r2SCAN meta-GGA run on Pd2Au2AgCu2 [#12], neutral Pd vacancy defect, simulation box of 28 atoms finished: average nearest-neighbor outward relaxation at the defect site = -0.030 angstrom, greatest distance moved by any host atom = 0.090 angstrom
r2SCAN meta-GGA run on PdCu [R-3m], neutral Pd vacancy, 32-atom cell finished: average nearest-neighbor outward relaxation at the defect site = -0.050 angstrom, greatest distance moved by any host atom = 0.054 angstrom
r2SCAN meta-GGA run on MgZn5S3Te3 [#156], neutral S vacancy defect (site 1 of 3), simulation box of 36 atoms finished: average nearest-neighbor outward relaxation at the defect site = 0.096 angstrom, greatest distance moved by any host atom = 0.795 angstrom
r2SCAN meta-GGA run on Cd2Zn2S3Se [#38], neutral Se-on-S antisite (site 1 of 2), simulation box of 32 atoms finished: average nearest-neighbor outward relaxation at the defect site = 0.085 angstrom, greatest distance moved by any host atom = 0.097 angstrom
r2SCAN meta-GGA run on Ta2Pd9Ni [#123], neutral Ta-on-Ni antisite, simulation box of 48 atoms finished: average nearest-neighbor outward relaxation at the defect site = -0.015 angstrom, greatest distance moved by any host atom = 0.050 angstrom
r2SCAN meta-GGA run on W2Ir9Ni [#123], neutral Ir-on-Ni antisite, simulation box of 48 atoms finished: average nearest-neighbor outward relaxation at the defect site = 0.008 angstrom, greatest distance moved by any host atom = 0.028 angstrom
DFT (PBEsol) run on Si3C2Ge [C222], neutral Si vacancy (next to 3 C and 1 Ge), 24-atom cell finished: average nearest-neighbor outward relaxation at the defect site = -0.432 angstrom, greatest distance moved by any host atom = 1.885 angstrom
r2SCAN meta-GGA run on MgCrF6 [#149], neutral F vacancy defect, simulation box of 24 atoms finished: average nearest-neighbor outward relaxation at the defect site = 0.231 angstrom, greatest distance moved by any host atom = 0.326 angstrom
r2SCAN meta-GGA run on NbIrCu4 [#216], neutral Ir vacancy defect, simulation box of 24 atoms finished: average nearest-neighbor outward relaxation at the defect site = 0.005 angstrom, greatest distance moved by any host atom = 0.077 angstrom
HSE06 hybrid DFT run on Ge8SSe2Te5 [Pm], neutral S-on-Se antisite (6-fold site), 32-atom cell finished: average nearest-neighbor outward relaxation at the defect site = -0.033 angstrom, greatest distance moved by any host atom = 0.074 angstrom
r2SCAN meta-GGA run on wurtzite MgSe [P63mc], neutral Mg-on-Se antisite, 36-atom cell (remark: doubtful: a label or description may not fit the structure that was computed) finished: average nearest-neighbor outward relaxation at the defect site = 0.306 angstrom, greatest distance moved by any host atom = 2.193 angstrom
r²SCAN+rVV10 run on Ta2WSe2Te4 [#156], neutral Ta vacancy defect (site 1 of 2), simulation box of 36 atoms finished: average nearest-neighbor outward relaxation at the defect site = 0.032 angstrom, greatest distance moved by any host atom = 0.146 angstrom
DFT (PBEsol) run on LiBaBi [P63/mmc], neutral Ba-on-Li antisite, 24-atom cell finished: average nearest-neighbor outward relaxation at the defect site = 0.169 angstrom, greatest distance moved by any host atom = 0.527 angstrom
r2SCAN meta-GGA run on MgMoRh2 [P4/mmm], neutral Mg-on-Mo antisite, 32-atom cell finished: average nearest-neighbor outward relaxation at the defect site = 0.021 angstrom, greatest distance moved by any host atom = 0.102 angstrom
r2SCAN meta-GGA run on Li2SrSiO4 [#121], neutral Si-on-Li antisite, simulation box of 32 atoms finished: average nearest-neighbor outward relaxation at the defect site = 0.311 angstrom, greatest distance moved by any host atom = 0.883 angstrom
r2SCAN meta-GGA run on Zr10Ga3Sb3 [P-62m], neutral Ga vacancy, 32-atom cell finished: average nearest-neighbor outward relaxation at the defect site = 0.015 angstrom, greatest distance moved by any host atom = 0.333 angstrom
r2SCAN meta-GGA run on Na2RuF6 [P-31m], neutral Na vacancy, 27-atom cell finished: average nearest-neighbor outward relaxation at the defect site = 0.059 angstrom, greatest distance moved by any host atom = 0.305 angstrom
r2SCAN meta-GGA run on RhCu2Zn5 [C2/m], neutral Zn vacancy (next to 4 Rh and 8 Zn), 32-atom cell finished: average nearest-neighbor outward relaxation at the defect site = -0.054 angstrom, greatest distance moved by any host atom = 0.168 angstrom
r2SCAN meta-GGA run on CsLa2CuSe4 [#63], neutral La vacancy defect, simulation box of 32 atoms finished: average nearest-neighbor outward relaxation at the defect site = 0.054 angstrom, greatest distance moved by any host atom = 0.270 angstrom
r2SCAN meta-GGA run on SrSnF6 [#148], neutral Sn-on-Sr antisite, simulation box of 32 atoms finished: average nearest-neighbor outward relaxation at the defect site = -0.022 angstrom, greatest distance moved by any host atom = 0.039 angstrom
r2SCAN meta-GGA run on CaPt3B [#6], neutral Ca vacancy defect, simulation box of 30 atoms finished: average nearest-neighbor outward relaxation at the defect site = -0.203 angstrom, greatest distance moved by any host atom = 1.406 angstrom
r2SCAN meta-GGA run on CdSn2Te3 [#139], neutral Te-on-Sn antisite, simulation box of 30 atoms finished: average nearest-neighbor outward relaxation at the defect site = 0.079 angstrom, greatest distance moved by any host atom = 0.434 angstrom
r2SCAN meta-GGA run on MgTa2S4 [#44], neutral S-on-Mg antisite, simulation box of 35 atoms finished: average nearest-neighbor outward relaxation at the defect site = 0.095 angstrom, greatest distance moved by any host atom = 1.397 angstrom
r2SCAN meta-GGA run on PtGaSi [#129], neutral Pt-on-Si antisite, simulation box of 24 atoms finished: average nearest-neighbor outward relaxation at the defect site = 0.138 angstrom, greatest distance moved by any host atom = 0.145 angstrom
r2SCAN meta-GGA run on Ga7Al3 [P-1], neutral Ga-on-Al antisite (next to 2 Al and 10 Ga), 30-atom cell finished: average nearest-neighbor outward relaxation at the defect site = 0.018 angstrom, greatest distance moved by any host atom = 0.054 angstrom
r2SCAN meta-GGA run on Ag2Cu3Al2 [#160], neutral Ag-on-Al antisite (next to 6 Al and 6 Cu), simulation box of 28 atoms (remark: doubtful: the cell, or its vacuum, may be too small for this result) finished: average nearest-neighbor outward relaxation at the defect site = 0.044 angstrom
r2SCAN meta-GGA run on In3Ga3P2As4 [#1], neutral As vacancy defect (site 4 of 4), simulation box of 24 atoms finished: average nearest-neighbor outward relaxation at the defect site = -0.154 angstrom, greatest distance moved by any host atom = 0.839 angstrom
r2SCAN meta-GGA run on Sr3NbAl2O9 [#164], neutral Sr vacancy defect (site 2 of 2), simulation box of 45 atoms finished: average nearest-neighbor outward relaxation at the defect site = 0.060 angstrom, greatest distance moved by any host atom = 0.098 angstrom
r2SCAN meta-GGA run on Hf3RhCu2Al3 [P31m], neutral Rh-on-Al antisite, 54-atom cell finished: average nearest-neighbor outward relaxation at the defect site = -0.011 angstrom, greatest distance moved by any host atom = 0.179 angstrom
r2SCAN meta-GGA run on Sr2CuO2ClI [#107], neutral Cu-on-Sr antisite (site 2 of 2), simulation box of 35 atoms finished: average nearest-neighbor outward relaxation at the defect site = -0.083 angstrom, greatest distance moved by any host atom = 0.594 angstrom
r2SCAN meta-GGA run on La5YAs6 [C2/m], neutral As vacancy (site 1 of 2), 36-atom cell finished: average nearest-neighbor outward relaxation at the defect site = 0.084 angstrom, greatest distance moved by any host atom = 0.149 angstrom
r2SCAN meta-GGA run on BaSr3S4 [#123], neutral Sr vacancy defect (site 2 of 2), simulation box of 32 atoms finished: average nearest-neighbor outward relaxation at the defect site = 0.172 angstrom, greatest distance moved by any host atom = 0.320 angstrom